First-principles data

| formula | space group | system | method | remark | result |
|---|---|---|---|---|---|
| La3CoSn | Pm-3m | -0.8% biaxial strain in the (111) plane | SevenNet-l3i5 (machine-learned potential) | - | strain energy 0.707 meV per atom; mean in-plane stress σ∥ (positive = tensile) -0.458 GPa |
| AgAlSeTe | I212121 | - | PBEsol | - | V/N 26.9 Å³ per atom |
| ScCuSeTe | R3̄m | - | GAM | - | E_f -0.55 eV atom⁻¹ |
| ZrRuFeSn | F-43m | +1.6% uniaxial strain along [110] | r2SCAN | - | V/N 16.0 Å³ per atom |
| Sc₂NiAs (scandium nickel arsenide) | Amm2 | (001) plane strained biaxially by -3%, remaining dimensions unchanged | PET-OMat-S (machine-learned potential) | - | lowest optical phonon frequency at Γ (imaginary shown as negative) 132.9 cm⁻¹ |
| Ta₂MoGa intermetallic | P4/mmm | - | optB88-vdW | - | N(E) within ~0.2 eV of EF 0.643 states/eV per atom |
| Ba₂GaSi₃ (barium gallium silicide) | Pmm2 | - | PBEsol | - | lowest optical phonon frequency at Γ (imaginary shown as negative) -58.18 cm⁻¹ |
| Ru₃Al₅ intermetallic | P4mm | - | PBEsol | - | V/N 14.6 Å³ per atom |
| PdPtBr₆ (palladium platinum bromide) | R3̄ | - | PET-MAD-S 1.6 (machine-learned potential) | without LO-TO splitting | top zone-centre optical mode 203 cm⁻¹ |
| TiCu₂ intermetallic | Cmcm | - | vdW-DF-cx | - | E_f -0.11 eV atom⁻¹ |
| Zr3MoN4 | Pmm2 | - | LDA | - | N(E) within ~0.2 eV of EF 0.438 states/eV per atom |
| MgNi₃S₄ (magnesium nickel sulfide) | P4̄3m | - | PBEsol | - | νH 0.299; speed of sound (longitudinal, polycrystalline) 4.603 km s⁻¹; transverse acoustic velocity vT in polycrystalline form 2.464 km s⁻¹; Debye temperature from elastic wave velocities 322.6 K |
| Ta₂Co intermetallic | I4/mcm | under biaxial strain of -1% in the (001) plane | HSE06 | - | N(E) within ~0.2 eV of EF 0.646 states/eV per atom; strain energy 4.690 meV per atom; mean in-plane stress σ∥ (positive = tensile) -4.997 GPa |
| TaMo5Pt2 | P-4m2 | - | r2SCAN | - | density 13.80 g/cm³; average nearest-neighbor distance ⟨dNN⟩ 2.559 angstrom; cell length a 4.997 angstrom; lattice parameter c 5.064 angstrom; mean distance d_avg of the 14 nearest atoms from the Ta site 2.923 angstrom |
| Cd₂In₃AlO₈ (cadmium indium aluminum oxide) | R3̄m | - | r2SCAN | without LO-TO splitting | top zone-centre optical mode 634 cm⁻¹ |
| BeZn₂STe₂ | P6₃mc | under biaxial strain of +3% in the (112̄0) plane | PET-OMAD-S (machine-learned potential) | - | V/N 24.0 Å³ per atom |
| SrGaScS4 | P4/nbm | - | PBEsol | - | B0 37 GPa |
| TiIrRhPb | I-4m2 | - | HSE06 | - | lowest optical phonon frequency at Γ (imaginary shown as negative) 119.8 cm⁻¹ |
| NbMoAs₂ (niobium molybdenum arsenide) | P3m1 | - | PET-OMat-S (machine-learned potential) | - | V/N 17.0 Å³ per atom |
| Ag2CdSiTe4 | I-42m | - | PBEsol | - | B0 48 GPa |
| CdZn₃S₂Te₂ | R3m | - | Stillinger-Weber (force field) | - | lowest optical phonon frequency at Γ (imaginary shown as negative) 44.39 cm⁻¹ |
| Nb10SnPb | C2/m | -2.25% uniaxial strain along [100] | PBEsol | without LO-TO splitting | top zone-centre optical mode 256 cm⁻¹ |
| Ti2Ir2BiSb | P-4m2 | on the lattice of Hf2Ir2BiSb | optB88-vdW | - | lowest optical phonon frequency at Γ (imaginary shown as negative) 48.14 cm⁻¹ |
| CdHgSe2 | Cm | -0.75% biaxial strain in the (001) plane | Stillinger-Weber (force field) | - | V/N 27.7 Å³ per atom |